Calculated properties

crystal	symmetry	system	theory	remark	result
(101)-oriented α-cristobalite SiO2 with 4.9 single surface silanol groups per square nanometer	-	etch step (*CH2)SiF3 + HF(g) + NH3(g) → *CH3 + NH3(g) + SiF4(g) (HF breaking the last Si-C back bond, with NH3 as the proton's relay), 1.63 nm² cell	rev-vdW-DF2//r2SCAN+rVV10	not checked against measurements; a proton is already shared or passed in the adsorbed state	co-adsorption energy of the two reactant molecules (negative if bound) -1.62 eV
Si0.5Ge0.5(100)-(2×1):H (one H bonded to each dimer atom)	-	band of the Ge-H stretch of GeH bonded to three Si (one mode per cell) at the reacting site after the step Si-H* + MoO2Cl2 → Si-MoO2Cl* + HCl, 1.2 nm² cell	r2SCAN+rVV10	not checked against measurements; one random arrangement of the alloy; the product may have lower forms	infrared intensity per cell for polarization perpendicular to the surface 9.3 km/mol
InP (indium phosphide)	-	indium on the phosphorus site, net spin 0 μB at charge +4 and 1 μB at charge +3	r²SCAN	one charge is never the lowest (negative U); one vibration describes it poorly; one charge would lose its carrier to a band; from an extrapolated curve; such values missed their lab check	Huang–Rhys factor S for relaxation in charge state +4 from the geometry of charge state +3 53
SiH2Cl adsorbed on Si-terminated CoSi2(111) precovered with 2.7 Me-amd per nm²	-	1.49 nm² cell, Me-amd: N,N'-dimethylacetamidinate	RPBE//rev-vdW-DF2	the same calculation in rev-vdW-DF2 missed its lab check on clean surfaces; the layer has a lower arrangement that the search missed	ΔE_form with SiH4, HCl and H2 gases as the energy reference -1.11 eV
Al–Cl bond scission in Al(Me-amd)Cl2* yielding Al(Me-amd)Cl* + Cl* on the Al/Ru termination of RuAl(110)	-	Me-amd: N,N'-dimethylacetamidinate	harmonic transition-state theory on RPBE//rev-vdW-DF2	-	log10 of the forward rate constant in s⁻¹ at 200 °C 10.6; log10 of the forward rate constant in s⁻¹ at 300 °C 10.8; log10 of the forward rate constant in s⁻¹ at 400 °C 11.0; common logarithm of the rate constant of the back reaction in s⁻¹ per site, at 300 °C and unit coverages 7.5; log10 of the reactive sticking coefficient at 300 °C -8.0
gas-phase reaction In(SiH3)Cl2 → InCl2 + SiH3	-	-	a collision-limit estimate on CCSD(T)//PBE0-D3(BJ)	not checked against measurements	upper limit of log10 k∞ (k∞ in s⁻¹) at 200 °C -10.4; upper limit of log10 k∞ (k∞ in s⁻¹) at 300 °C -5.5; upper limit of log10 k∞ (k∞ in s⁻¹) at 400 °C -2.0
gaseous Hf(NH2)(NMe2)	-	name: amido(dimethylamido)hafnium	G0W0@ωB97X-D3(BJ)//ωB97X-D3(BJ)	not checked against measurements	binding energy of the occupied level numbered 7 from the HOMO, degenerate sets counted once 15.2 eV; binding energy of the occupied level numbered 8 from the HOMO, degenerate sets counted once 15.6 eV; binding energy of the occupied level numbered 9 from the HOMO, degenerate sets counted once 16.0 eV; binding energy of the occupied level numbered 10 from the HOMO, degenerate sets counted once 20.0 eV; binding energy of the occupied level numbered 11 from the HOMO, degenerate sets counted once 23.0 eV; binding energy of the occupied level numbered 12 from the HOMO, degenerate sets counted once 25.6 eV
TiSi	Pnma	I trapped at a vacancy of Si	PBEsol on rescaled r2SCAN geometries	not checked against measurements; the lowest interstitial has a host atom off its site, which may take a high barrier to reach; in the undisturbed crystal it would dissolve less, bind to vacancies much more strongly and perhaps move faster; the small cell strains the interstitial, raising its energy	log10 of the vacancy concentration per host atom required to trap 50% of the I at 100 °C -87.7; log10 of the vacancy concentration per host atom required to trap 50% of the I at 400 °C -48.5; log10 of the vacancy concentration per host atom required to trap 50% of the I at 800 °C -30.3
gas-phase protolysis TaH3Cp2 + HCOOH → TaH2(HCOO)Cp2 + H2	-	-	ωB97X-D3(BJ)	-	change in entropy from reactants to products at 298 K and 1 bar -52.8 J/(mol K); ZPE contribution to the enthalpy of reaction -16.6 kJ/mol
amorphous In-Ga-O with In:Ga = 3:1	-	Ga atom (bonded to 4 O; 3.67 Å from the defect) at interstitial H (charge -1; as H on metal; nearest metals Ga at 1.7 Å, In at 2.0 Å, Ga at 2.6 Å, In at 3.6 Å and Ga at 3.7 Å)	r²SCAN	not checked against measurements; a learned potential made the glass; usually not the lowest form at this charge; without the cell's charged background, about 0.2 eV higher per unit of positive charge; with the core hole its sign may differ	ΔEB(Ga 1s, initial state) with respect to the pristine-film Ga average 0.10 eV; initial-state gallium 1s core-electron binding energy minus that of the same atom without the defect -0.10 eV
Cr interstitial in hydrogenated amorphous silicon carbonitride (a-SiCN:H, 39 at.% H)	-	charge 0, mean over cells	PBEsol on r2SCAN geometries	not checked against measurements; the glass is a bond-switching model; a lower path may be missing; a saddle is unconfirmed	diffusion barrier for 10 Å of travel starting at the global-minimum site 2.46 eV
bare C54-TiSi2(001)	-	S atom (bonded to 2 O, and to Si of the surface) of intact adsorbed SO2, coverage 0.64 per nm²	PBEsol ΔSCF on r2SCAN+rVV10 geometries	not checked against measurements; the thin slab distorts; the surface is metastable, as it has a lower form; at best metastable, as a reacted form is lower	work-function-corrected S 2p3/2 binding energy shift vs. S with 2 bonded O neighbours in SO2 vapour (Φ of the adsorbate-free surface added) -5.63 eV